Simulation summary

Crystal	Symmetry	Method	Result
Zr3Pd7	C2/m	DFT (r2SCAN)	average Bader volume of Zr 13.0 Å3; average Bader volume of Pd 18.1 Å3
BeCdGe2As4	I-4	DFT (r2SCAN)	me* (DOS) 0.36 m_0; effective density of states for electrons at room temperature 5.4e+18 cm⁻³; energy separation to the next conduction band 0.64 eV; hole effective mass mh* 0.33 m_0; mh* (DOS) 0.78 m_0; VB effective density of states at room temperature 1.7e+19 cm⁻³
Ca2Mg(NO3)6·12H2O	R-3	r2SCAN+rVV10	E_f -1.11 eV atom⁻¹
La6ZnSb15	Imm2	r2SCAN+rVV10	number of electrons in occupied 5d states per La atom 2.1; normalized first moment of the occupied La 5d projected density of states about EF -2.44 eV; number of electrons in occupied 4f states per La atom 0.2; normalized first moment of the occupied La 4f projected density of states about EF -1.37 eV; number of electrons in occupied 3d states per Zn atom 10; normalized first moment of the occupied Zn 3d projected density of states about EF -7.63 eV